First-principles data

r2SCAN+D3(BJ) gives WMo3S6Se2 (Pm) a harmonic average of the effective mass of holes over crystal directions of 0.757 m0. DFT (PBE) predicts that Sn2PbBaO6 (P4/mmm) (remark: doubtful) has a harmonic average of the effective mass of holes over crystal directions of 1.486 m0. r2SCAN meta-GGA gives InB5N6 (Cm) (remark: doubtful) a harmonic average of the effective mass of holes over crystal directions of 1.062 m0. DFT (PBE) predicts that Nb2TaAsO10 (P-4) (remark: doubtful) has a harmonic average of the effective mass of holes over crystal directions of 2.301 m0.